| Crystal | Case | Theory | Remark | Acidity constant pK_a at 25 °C |
|---|---|---|---|---|
| acid ionization [Sr(C4H4O6)(H2O)6](aq) ⇌ H⁺(aq) + [Sr(C4H4O6)(OH)(H2O)5]⁻(aq) | ligand, in any protonation state: L-tartrate | r2SCAN-D4/SMD//B3LYP-D4 with no outer waters and a literature proton hydration energy | the same calculation in ωB97M-V/SMD missed its lab check; the method's mean absolute error on like measurements is 4.0 log units | 17.9 |